DFT results

PBEsol predicts that Fe$_2$TiZn (P4/mmm) (cell parameters taken from TiFe$_2$Cd) (remark: doubtful) has a density of states within about 0.2 eV of the Fermi energy of 1.269 states/eV per atom, an avg. Fermi velocity v$_F$ of 1.572 10⁵ m/s, a spin polarization near the Fermi level of -60.27 %, a Hill shear modulus of 31.48 GPa, an E$_{VRH}$ of 79.78 GPa and an elastic constant C$_{11}$ of 103.2 GPa. mBEEF predicts that RhTi$_3$ (Cmcm) has a density of states within about 0.2 eV of the Fermi energy of 0.867 states/eV per atom. PBEsol predicts that MnNi$_2$ (C2/m) has a density of states within about 0.2 eV of the Fermi energy of 1.280 states/eV per atom, a spin polarization near the Fermi level of 15.49 % and a maximum local spin moment of 2.938 Bohr magnetons. v2-sregTM predicts that CoPd$_2$Pt$_2$ (I4/mmm) (under 15 GPa pressure) has a density of states within about 0.2 eV of the Fermi energy of 1.160 states/eV per atom, a spin polarization near the Fermi level of -18.77 % and a maximum local spin moment of 1.983 Bohr magnetons. PBEsol gives TaCrIrNi (Pmmm) a density of states within about 0.2 eV of the Fermi energy of 0.833 states/eV per atom, an avg. Fermi velocity v$_F$ of 3.698 10⁵ m/s, a spin polarization near the Fermi level of 4.60 %, a maximum local spin moment of 0.147 Bohr magnetons, a Hill shear modulus of 134.3 GPa and an E$_{VRH}$ of 347.0 GPa. MGGAC predicts that InNiPt$_6$ (P4/mmm) (+2% isotropic strain within the (100) plane) has a density of states within about 0.2 eV of the Fermi energy of 1.209 states/eV per atom. MS-B86bl gives CHf$_2$In$_2$ (R-3m) a density of states within about 0.2 eV of the Fermi energy of 0.365 states/eV per atom. PBEsol gives Cu$_5$NiPt$_4$ (C2/m) a density of states within about 0.2 eV of the Fermi energy of 0.926 states/eV per atom, a spin polarization near the Fermi level of -15.20 % and a maximum local spin moment of 0.350 Bohr magnetons. HSE06 predicts that BiGa$_2$Sr$_2$ (Cmmm) (+3% isotropic strain within the (001) plane) has a density of states within about 0.2 eV of the Fermi energy of 0.426 states/eV per atom, a ΔE vs. the undeformed cell of 9.683 meV atom⁻¹ and an avg. in-plane stress (+ = tension) of 1.456 GPa. MS-PBEl predicts that Cd$_4$PbS$_3$Te$_2$ (I4/mmm) has a density of states within about 0.2 eV of the Fermi energy of 0.165 states/eV per atom. LDA gives Ba$_2$GaSe (Cmcm) a density of states within about 0.2 eV of the Fermi energy of 0.649 states/eV per atom. HSE06 predicts that CaGa$_3$Li (I-4m2) has a density of states within about 0.2 eV of the Fermi energy of 0.337 states/eV per atom.